DFT results

compound & symmetry & system & theory & remark & result & measured \\
\hline
Cu2Ba & P6/mmm & - & DFT-HSE06 & - & ΔEf -0.04 eV/atom & - \\
Mg5Co & P4/mmm & - & DFT-HSE06 & - & lowest optical phonon frequency at Γ (imaginary shown as negative) 87.94 cm^-1 & - \\
AlZrHf2 & P4/mmm & - & MACE-MPA-0 (machine-learned potential) & - & lowest optical phonon frequency at Γ (imaginary shown as negative) 99.59 cm^-1 & - \\
BeNa4As2 & R-3m & - & DFT-PBEsol & doubtful & ε(0) 10.1 & - \\
B3N2P & Imm2 & biaxial ε∥ = +3.6%, (100) plane & GFN1-xTB (tight binding) & - & lowest optical phonon frequency at Γ (imaginary shown as negative) 347.9 cm^-1 & - \\
GaIn4As3Sb2 & R3m & biaxial ε∥ = +0.5%, (11-20) plane & r²SCAN+rVV10 & - & volume 29.8 Å³/atom & - \\
wurtzite BP & P63mc & -1.6% uniaxial strain along [11-20] & DFT-HSE06 & - & theoretical electronic band gap 1.60 eV & unstrained BP (F-43m): band gap = 2.0 eV (298 K) \\
HfCo2Si2 & I4/mmm & under +1.2% shear between [100] and [001] & MACE-MPA-0 (machine-learned potential) & - & strain energy 0.635 meV/atom; shear stress component 1.258 GPa & - \\